Calculated properties

Compound, Space group, Case, Method, Remark, Surface formation energy [J/m^2], measured
hcp Al, P63/mmc, "(11-20) surface, 21.5 Å film", PBEsol, doubtful: it includes the strain energy of another functional's geometry, 1.13, Al (Fm-3m): mean surface energy 0.98 J/m² (crystal-vapor)
orthorhombic PtHfS₂Se₂, #44, "(110) facet, 10.6 Å thick film", PET-OMat-S (machine-learned potential), -, 0.46, -